| Formula | Symmetry | System | Theory | Result |
|---|---|---|---|---|
| alpha-CTa2 | - | (11-20) slab, d_slab = 7.7 Å | DFT-PBE | DOS near E_F (about ±0.2 eV) 0.633 states/eV per atom |
| CdMgO2 | R-3m | (10-10) surface, 3.6 Å film | DFT-PBE | computed smallest direct gap 0.339 eV |